Computed values

## Cs2GeH4 in #11
r2SCAN+rVV10 results
calculated direct gap Eg^dir: 2.31 eV

## Cr6CN3 in #146
r2SCAN results
ħω_p: 1.63 eV
rms electron group velocity at EF: 1.54 ×10⁵ m/s
ρ0λ product: 30.3 ×10⁻¹⁶ Ω m²
plasma frequency along the direction where it is lowest: 1.56 eV
largest principal value of ωp: 1.77 eV
ρλ product along the best axis: 26.8 ×10⁻¹⁶ Ω m²

## BaAg2CuF8 in #82
r2SCAN results
C16: 10.8 GPa

## Ni3Ti-type TiPt3
r2SCAN results
L* value: 82
CIE 1976 a* coordinate: 1
b*: -5
C*ab: 5

## Tl2CeUO6 in #225
r2SCAN results
occupation n_6s per Tl atom: 1.8
normalized first moment of the occupied Tl 6s projected density of states about the VBM: -2.92 eV
occupation n_6p per Tl atom: 0.5
normalized first moment of the occupied Tl 6p projected density of states about the VBM: -2.75 eV
occupation n_5d per Ce atom: 1.4
normalized first moment of the occupied Ce 5d projected density of states about the VBM: -3.35 eV

## MgHg3Cl8 in R-3m
r2SCAN+rVV10 results
formation energy per atom: -1.16 eV atom⁻¹

## columbite-type cadmium metavanadate
r2SCAN with spin–orbit coupling results
r2SCAN-calculated gap including spin-orbit effects: 2.62 eV

## CsRbCuAs in Ama2
r2SCAN+rVV10 results
average net Bader charge per Cs atom: 0.67 e
average net Bader charge per Rb atom: 0.73 e
average net Bader charge per Cu atom: -0.14 e
average net Bader charge per As atom: -1.25 e

## RbKPuF6 in #163
r2SCAN+U results
occupation n_4p per Rb atom: 6.0
normalized first moment of the occupied Rb 4p projected density of states about the VBM: -8.38 eV
occupation n_3p per K atom: 6.0
normalized first moment of the occupied K 3p projected density of states about the VBM: -11.17 eV
occupation n_6d per Pu atom: 1.1
normalized first moment of the occupied Pu 6d projected density of states about the VBM: -3.61 eV

## MgTi5Mn4 in #123
r2SCAN results
cell volume per atom: 14.8 Å3/atom

## MgBe2Te3 in #9
r2SCAN+rVV10 results
B/G: 1.90
longitudinal wave speed cL: 4.38 km/s
shear sound velocity: 2.44 km/s
average acoustic velocity: 2.72 km/s
θD: 274 K
minimum lattice contribution to the thermal conductivity: 0.59 W/m·K

## C24H20Br2O6 in #2
r2SCAN with spin–orbit coupling results
magnitude of the valence-band spin splitting: 0.00 meV
VB spin-splitting coefficient α: 0.00 eV Å
energy separation of the spin-split conduction bands: 0.00 meV
spin-splitting parameter α of the conduction band: 0.00 eV Å

## SrLaFe2O6 in #155
r2SCAN+U results
interband ε2 at 0.5 eV: 5.4
interband ε2 at 0.75 eV: 5.4
interband ε2 at 1 eV: 3.2
interband ε2 at 1.25 eV: 1.5
interband ε2 at 1.5 eV: 0.84
interband ε2 at 2 eV: 1.6

## SrLaNi2Ge4 in #38
r2SCAN results
C44: 57.5 GPa
C55: 65.0 GPa
C66: 45.8 GPa

## MgPt6Zn8 in R-3
r2SCAN results
wavelength of the reflectance dip: 490 nm
reflectance R(λ_dip): 55 %

## BaCaPd2 in R-3m
r2SCAN results
nearest-neighbour Ca–Pd distance: 2.88 Å
nearest-neighbour Ba–Pd distance: 3.40 Å

## Ba2AgAu3Bi4 in P-4m2
r2SCAN+rVV10 results
interband ε2 at 0.5 eV: 16
interband ε2 at 0.75 eV: 20
interband ε2 at 1 eV: 18
interband ε2 at 1.25 eV: 19
interband ε2 at 1.5 eV: 18
interband ε2 at 2 eV: 18

## KZnMnBr5 in #15
r2SCAN+U+rVV10 results
energy above the convex hull: 24 meV atom⁻¹
crystal density: 3.89 g cm⁻³

## L21 Ni2MnAl
r2SCAN results
interband ε2 at 0.5 eV: 6.6
interband ε2 at 0.75 eV: 8.5
interband ε2 at 1 eV: 9.2
interband ε2 at 1.25 eV: 3.8
interband ε2 at 1.5 eV: 5.6
interband ε2 at 2 eV: 12

## C14H16F3NO2 in #2
r2SCAN+rVV10 results
electron density-of-states effective mass: 6.8 m₀
effective conduction band density of states (300 K): 4.5e+20 per cm³
splitting between the lowest and second-lowest conduction bands: 0.05 eV
effective mass (holes): 18 m₀
density-of-states mass md* for holes: 11 m₀
effective density of states for holes at T = 300 K: 9.6e+20 per cm³

## C4H12AgNS5 in #9
r2SCAN+rVV10 shifted to the HSE06 gap results
n(589 nm) at 17° from the a axis: 1.96
refractive index nb at 589 nm: 1.98
refractive index at 589 nm at 18° to the c axis: 2.20

## CaRu2C2 in #70
r2SCAN results
L* value: 76
CIE 1976 a* coordinate: -1
b*: 3
C*ab: 3

## Pa2O3Br4 in #12
r2SCAN+rVV10 shifted to the HSE06 gap results
optical absorption edge at 1 μm⁻¹ (direct transitions only): 3.18 eV
calculated E_onset − Eg: 0.03 eV
optical absorption edge at 10 μm⁻¹ (direct transitions only): 3.43 eV
α at 589 nm (direct transitions only): 0.00 per μm
theoretical maximum power conversion efficiency of a 0.5 μm thick solar cell from direct absorption: 2.9 %

## Tl3TmSc2Te6 in #12
HSE06 results
remark: 4f levels left out
calculated direct gap Eg^dir: 1.15 eV